Computed values

We ran r2SCAN on Cr2Sr5N6 in #15 (remark: may be too low, without LO-TO splitting) and found that its maximum phonon frequency is 759 cm⁻¹. We ran r2SCAN on AgNa2F4 in #14 and found that its maximum phonon frequency is 485 cm⁻¹, its highest long-wavelength LO phonon frequency ω_LO is 485 cm⁻¹, its average phonon frequency ⟨ω⟩ is 224 cm⁻¹, its Debye temperature from the mean phonon frequency is 431 K, its largest frequency gap in the phonon band structure is 42 cm⁻¹ and its E_ZPE is 41.7 meV per atom. When MnSrSbO6 in #149 is calculated with r²SCAN+U (remark: may be too low, without LO-TO splitting), the maximum phonon frequency is 667 cm⁻¹. We ran r²SCAN+rVV10 on Ge2TeS2 in #9 and found that its maximum phonon frequency is 417 cm⁻¹, its highest long-wavelength LO phonon frequency ω_LO is 417 cm⁻¹, its average phonon frequency ⟨ω⟩ is 176 cm⁻¹, its Debye temperature from the mean phonon frequency is 337 K, its largest frequency gap in the phonon band structure is 45 cm⁻¹ and its E_ZPE is 32.7 meV per atom. When Al7Cu16Er6 in #225 is calculated with r2SCAN, the maximum phonon frequency is 340 cm⁻¹, the average phonon frequency ⟨ω⟩ is 170 cm⁻¹, the Debye temperature from the mean phonon frequency is 326 K, the largest frequency gap in the phonon band structure is 72 cm⁻¹, the E_ZPE is 31.6 meV per atom and the mass-specific isochoric heat capacity at 298 K is 0.307 J g⁻¹ K⁻¹. We ran r2SCAN on PdCu2AgF8 in #12 (remark: may be too low, without LO-TO splitting) and found that its maximum phonon frequency is 493 cm⁻¹. We ran r2SCAN on Sr2BN2Br in #166 and found that its maximum phonon frequency is 1806 cm⁻¹, its highest long-wavelength LO phonon frequency ω_LO is 1806 cm⁻¹, its average phonon frequency ⟨ω⟩ is 353 cm⁻¹, its Debye temperature from the mean phonon frequency is 678 K, its largest frequency gap in the phonon band structure is 633 cm⁻¹ and its E_ZPE is 65.7 meV per atom. When CuInSeS in I212121 is calculated with r2SCAN (remark: may be too low, without LO-TO splitting), the maximum phonon frequency is 312 cm⁻¹.